crystal & symmetry & theory & bulk modulus B$_{0}$ [GPa] \\
\hline
In3Ga3P5As & P3m1 & PET-MAD-S 1.6 (machine-learned potential) & 68 \\